Computed values

DFT (PBE) run on TiNbN₂ [P6̄m2, hexagonal], neutral Nb antisite on the Ti site, supercell size: 36 atoms finished: density of states within about 0.4 eV of the Fermi level = 0.428 states/eV per atom